Within r²SCAN+rVV10, ZrO₂ (polar orthorhombic Pca2₁) doped with Mg on 3.12% of the cation sublattice and charge-balanced by vacancies on 1.56% of O sites ((001) thin film under -1% biaxial strain, one quasirandom Zr₃₁MgO₆₃ supercell) is found to have a mean Born effective charge of Mg of 2.28 e, a mean Born effective charge of Zr of 5.34 e and a mean Born effective charge of O of -2.67 e. Within r²SCAN+rVV10, HfO₂ (polar orthorhombic Pca2₁) doped with Mg on 3.12% of the cation sublattice and charge-balanced by vacancies on 1.56% of O sites ((111) thin film under 0% biaxial strain, one quasirandom Hf₃₁MgO₆₃ supercell) is found to have a mean Born effective charge of Mg of 2.26 e, a mean Born effective charge of Hf of 5.17 e and a mean Born effective charge of O of -2.58 e. Within r²SCAN+rVV10, AlN (wurtzite, overall cation-site occupancy: Mg 25%, Zr 25%, adjacent basal planes filled with dopants in turn) (Al₂₄Mg₁₂Zr₁₂N₄₈ supercell, zero stress) is found to have a mean Born effective charge of Mg (perpendicular to c) of 1.93 e, a mean Born effective charge of Mg (along c) of 1.81 e, a mean Born effective charge of Zr (perpendicular to c) of 3.95 e, a mean Born effective charge of Zr (along c) of 3.63 e, a mean Born effective charge of Al (perpendicular to c) of 2.58 e and a mean Born effective charge of Al (along c) of 2.95 e. Hf₀.₅Zr₀.₅O₂ in the tetragonal P42/nmc structure with Mg replacing 3.12% of the cations, charge-balanced by vacancies on 1.56% of the O sites (in-plane lattice fixed to the polar phase's (111) plane at 0% biaxial strain, most stable orientation of this phase, one Zr₁₆Hf₁₅MgO₆₃ special quasirandom structure) was studied in r²SCAN+rVV10, where its mean Born effective charge of Mg equals 2.29 e, its mean Born effective charge of Hf equals 5.26 e, its mean Born effective charge of Zr equals 5.38 e and its mean Born effective charge of O equals -2.65 e.